Simulation summary

perovskite ScYO3 / SCAN / theoretical VBM–CBM gap: 5.03 eV; vs experiment: ScYO3 (amorphous): band gap = 6.0 eV (film)
orthorhombic Zr2NbScF6 (Amm2), at 1.5 GPa / rVV10 / ρ_calc: 5.122 g cm⁻³ / ⟨dNN⟩: 2.230 Å / shortest bond length from Zr to its first coordination sphere: 2.151 Å / longest Zr bond length in the first coordination shell: 2.446 Å / volume change: -10.83 %
hexagonal Cu3PSb (P-6m2) / PBEsol / V/N: 18.4 Å³ per atom
rhombohedral GaBN2 (R3m) / PBEsol / C13: 113.1 GPa / C33: 660.7 GPa / C44: 132.6 GPa / Poisson's ratio (Voigt–Reuss–Hill average): 0.269 / estimated Vickers hardness (empirical correlation): 20.28 GPa / longitudinal wave velocity of the polycrystalline aggregate: 8.983 km s⁻¹
3C-RuBaO3 / PBEsol / bulk modulus B0: 173 GPa
InGaSe2, sheet, +1.6% uniaxial strain in its plane, at right angles to a shortest lattice vector, other dimensions held / LDA / theoretical lowest direct bandgap: 1.227 eV
trigonal Cu2PdCo3 (P3m1) / PBE / density of electronic states g(E) within roughly 0.2 eV on either side of the Fermi level: 0.839 states/eV per atom / near-EF spin polarization: -59.22 % / largest atomic spin magnetic moment: 1.785 μ_B
rhombohedral KNbO3 (R3m), +2% uniaxial strain along [11-20], other dimensions held / PBEsol (remark: doubtful) / hole eff. mass (directional harmonic avg.): 1.545 m_0
Ga6PN5 (P31m), +1% biaxial strain in the (0001) plane / PBEsol (remark: doubtful) / static εr: 12.3
tetragonal TaVO4 (I-4m2), alternating spin-up and spin-down (110) planes / PBEsol (remark: doubtful) / density of electronic states g(E) within roughly 0.4 eV on either side of the Fermi level: 0.565 states/eV per atom
trigonal AlGa2SbAs2 (P3m1) / PET-OMat-S (machine-learned potential) / lowest zone-centre optic mode frequency (negative when imaginary): 46.29 1/cm
orthorhombic ordered Ge0.25Si0.75 (Pmm2) / PBE / hole eff. mass (directional harmonic avg.): 0.189 m_0
monoclinic Ti2NiPt3Si2 (Pm) / SevenNet-l3i5 (machine-learned potential) / bulk modulus B0: 143 GPa
tetragonal ordered Zr0.5Ti0.5O2 (I-4m2), (001) in-plane biaxial strain of +1.6%, no out-of-plane cell relaxation / PBE / lowest zone-centre optic mode frequency (negative when imaginary): -231.0 1/cm / mean high-frequency relative permittivity: 5.644
rhombohedral MoW2N3 (R32), R32 atomic arrangement with 58% mixed pairs / LDA / V/N: 9.9 Å³ per atom
tetragonal FeSb2 (I4/mcm) / PBEsol (remark: not the ground state) / heat of formation: 0.11 eV atom⁻¹; vs experiment: FeSb2 (Pnnm): formation enthalpy = -15.1 kJ/mol (298 K)
SnZnSSe, sheet, +1% uniaxial strain in its plane, at right angles to a shortest lattice vector / PW91 (remark: doubtful) / electron affinity (EA): 4.71 eV
orthorhombic Ge2CO6 (C222) / r2SCAN / me*: 0.48 m_0
orthorhombic Cd5S3SeTe (Imm2), at 4 GPa / PBE / theoretical VBM–CBM gap: 0.61 eV
trigonal MgGeN2 (P3m1), (0001)-plane biaxial strain: +2% / PET-OMAD-S (machine-learned potential) / lowest zone-centre optic mode frequency (negative when imaginary): 166.5 1/cm
hexagonal HfB2, (0001)-plane biaxial strain: +1.6% / LDA / theoretical VBM–CBM gap: 0.00 eV; vs experiment: unstrained HfB2 (P6/mmm): band gap = 0 eV (a metal, no gap)
monoclinic ZnMnS2 (Cm), (010)-plane biaxial strain: -1.5% / PBEsol / magnetization M: 0.00 Bohr magnetons per atom
monoclinic NiCoSi4 (C2/m), (001)-plane biaxial strain: +1.5% / PBE / density of electronic states g(E) within roughly 0.4 eV on either side of the Fermi level: 0.195 states/eV per atom
orthorhombic Pd3V (Fmmm) / r2SCAN / magnetization M: 0.00 Bohr magnetons per atom
rhombohedral Zn2GeHfO6 (R3), (0001) in-plane biaxial strain of +1.6%, no out-of-plane cell relaxation / HSE06 / theoretical VBM–CBM gap: 4.35 eV
monoclinic Ni2PtRuGe4 (Pm), (001)-plane biaxial strain: +1.2% / PBE / density of electronic states g(E) within roughly 0.2 eV on either side of the Fermi level: 0.307 states/eV per atom
monoclinic ZnMg5S6 (C2/m), +2% axial strain in the [100] direction / PBEsol / V/N: 17.3 Å³ per atom
rhombohedral Ga7P6As (R3m), [0001]–[1-100] shear strain: +4.5% / PET-MAD-S 1.6 (machine-learned potential) / elastic strain energy: 5.613 meV atom⁻¹ / shear stress component: 1.975 GPa
tetragonal Cu2LuSi2 (I4/mmm), in the CaCu2Si2 lattice / PBEsol / ⟨dNN⟩: 2.500 Å / average nearest-neighbor distance at the 16-coordinate Lu site: 3.118 Å
monoclinic Bi3Se4Br (C2/m), -1.6% axial strain in the [010] direction / PBEsol / elastic strain energy: 1.459 meV atom⁻¹ / longitudinal stress in uniaxial tension (+) or compression (−): -1.032 GPa
cubic NbP (F-43m) / r2SCAN / density of electronic states g(E) within roughly 0.2 eV on either side of the Fermi level: 1.010 states/eV per atom / average electron speed at the Fermi level: 3.140 10⁵ m/s
brownmillerite Sr2In2O5 (Ima2) / r2SCAN / heat of formation: -2.36 eV atom⁻¹